* trigonal TiSTe [No. 164], biaxial ε_∥ = -1.5%, (0001) plane: rVV10 average DOS within approximately ±0.2 eV of the Fermi level 0.533 states/eV per atom, E(ε) − E(0) 3.900 meV/atom, average in-plane normal stress (+ tensile, − compressive) -1.845 GPa
* tetragonal AlMn2Si [No. 123]: LDA+SOC average DOS within approximately ±0.2 eV of the Fermi level 1.129 states/eV per atom, maximum local spin moment 1.145 Bohr magnetons, highest atom-resolved orbital moment m_L in absolute value 0.023 Bohr magnetons
* trigonal SnMo2S6 [No. 164]: LDA average DOS within approximately ±0.2 eV of the Fermi level 0.278 states/eV per atom
* monoclinic Tl3InP2Bi2 [No. 5]: optB88-vdW average DOS within approximately ±0.2 eV of the Fermi level 0.115 states/eV per atom